ThB6 (Pm-3m)
functional: DFT-PBE
formation enthalpy: -0.49 eV/atom
measured: formation enthalpy = -228 kJ/mol, or -0.3376 eV/atom (cubic, 298 K)

KLiAlF5 (Cmcm)
functional: DFT-PBE
formation enthalpy: -3.21 eV/atom

NaMn2O4 (Pm)
functional: r²SCAN+U
formation enthalpy: -1.92 eV/atom

TlMnCl4 (R-3)
functional: r²SCAN+U+rVV10
formation enthalpy: -1.23 eV/atom

KLi6TaO6 (R-3m)
functional: DFT (r2SCAN)
formation enthalpy: -2.39 eV/atom

cubic quadruple perovskite HgMn7O12
functional: DFT (r2SCAN)
formation enthalpy: -1.87 eV/atom

Si4C12ClF15 (P3)
functional: r²SCAN+rVV10
formation enthalpy: -2.04 eV/atom

Th3GeO8 (I-42m)
functional: DFT (r2SCAN)
formation enthalpy: -3.53 eV/atom

Cs2Ga2Te3Se (Imm2)
functional: DFT (r2SCAN)
formation enthalpy: -0.93 eV/atom

Tl2ThUO6 (Fm-3m)
functional: r²SCAN+U
formation enthalpy: -2.79 eV/atom

sodium cobalt silicate (I-4)
functional: r²SCAN+U
formation enthalpy: -2.28 eV/atom

ScWF6 (Fm-3m)
functional: DFT (r2SCAN)
formation enthalpy: -3.23 eV/atom

YCoIn5 (P4/mmm)
functional: DFT (r2SCAN)
formation enthalpy: -0.31 eV/atom

KSc2F7 (C2), spin-unpolarized
functional: r²SCAN+U
formation enthalpy: -4.03 eV/atom

ScNi4Au (F-43m)
functional: DFT (r2SCAN)
formation enthalpy: -0.38 eV/atom

Sr2CoH5 (P4/nmm)
functional: DFT (r2SCAN)
formation enthalpy: -0.53 eV/atom

GeSi2As (P-3m1)
functional: DFT (r2SCAN)
formation enthalpy: -0.02 eV/atom

LuHfNbO6 (Pc)
functional: DFT-PBE
formation enthalpy: -3.18 eV/atom

wurtzite lithium bromide
functional: DFT-PBE
formation enthalpy: -1.57 eV/atom
measured: LiBr (NaCl type, Fm-3m): formation enthalpy = -83.9 kcal/mol (298 K)

CaBePH (P3m1)
functional: DFT (r2SCAN)
formation enthalpy: -0.89 eV/atom

LiNiSi (P6_3/mmc)
functional: DFT (r2SCAN)
formation enthalpy: -0.38 eV/atom

CuAsS2 (I-42d)
functional: r²SCANh
formation enthalpy: 0.01 eV/atom

Fe3CoSi4 (R3)
functional: DFT (r2SCAN)
formation enthalpy: -0.34 eV/atom

lithium triborate (C2)
functional: DFT (r2SCAN)
formation enthalpy: -2.53 eV/atom
measured: LiB3O5 (orthorhombic, Pna21): formation enthalpy = -2335.9 kJ/mol, or -2.69 eV/atom (298 K)